DFT results

clean m-HfO2(-111), surface Hf atom (bonded to 6 O, and to Cl of the adsorbate; 1.4 Å below the adsorbate-free surface's top heavy atom; one of 3 alike) beside the adsorbed product of the step HfCl4 → HfCl3* + Cl*, adsorbed at a surface density of 0.76 × 10¹⁴ per cm² by r2SCAN ΔSCF on r2SCAN+rVV10 geometries (remark: its lab check passed, but had no case like this; its calibration, in a metal, may not carry over; the product may have lower forms; less sure for a transition metal in a compound) => Hf 4f7/2 XPS peak position on a binding-energy scale zeroed at the adsorbate-free surface's vacuum level and calibrated with one measured line 21.66 eV
β-Si3N4(0001) with 6.0 NH2 and 6.0 NH per nm², Hf atom (bonded to 4 Br, and to N of the surface) of intact adsorbed HfBr4, coverage 0.67 per nm² by PBEsol ΔSCF on r2SCAN+rVV10 geometries (remark: its lab check passed, but had no case like this; its calibration, in a metal, may not carry over; less sure, as electrons probably drifted into a level that the hole pulls down; less sure for a transition metal in a compound) => Hf 4f7/2 XPS peak position on a binding-energy scale zeroed at the adsorbate-free surface's vacuum level and calibrated with one measured line 20.91 eV
H/Si(111) (1 ML, one H on each top Si), Hf atom (in C9H24HfN3; bonded to 3 N, and to Si of the surface) of the adsorbed product of the step Si-H* + Hf(NEtMe)4 → Si-Hf(NEtMe)3* + HNEtMe, adsorbed at a surface density of 0.87 × 10¹⁴ per cm² by r2SCAN ΔSCF on r2SCAN+rVV10 geometries (remark: its lab check passed, but had no case like this; its calibration, in a metal, may not carry over; the product may have lower forms; less sure for a transition metal in a compound) => Hf 4f7/2 XPS peak position on a binding-energy scale zeroed at the adsorbate-free surface's vacuum level and calibrated with one measured line 20.30 eV
α-cristobalite SiO2 (101) with silanol number α_OH = 4.9 nm⁻² (single silanols), Hf atom (in C6H20Hf2N3O3; bonded to 2 O and 3 N) of the adsorbed product of the step Hf-O-H* + Hf(NMe2)4 → Hf-O-Hf(NMe2)3* + HNMe2 (earlier: HfCl4 binds at O-H and loses Cl as HCl, then H2O replaces the grafted group's Cl with OH, releasing HCl (three times)), adsorbed at a surface density of 0.61 × 10¹⁴ per cm² by PBEsol ΔSCF on r2SCAN+rVV10 geometries (remark: its lab check passed, but had no case like this; its calibration, in a metal, may not carry over; the product may have lower forms; less sure for a transition metal in a compound) => Hf 4f7/2 XPS peak position on a binding-energy scale zeroed at the adsorbate-free surface's vacuum level and calibrated with one measured line 20.43 eV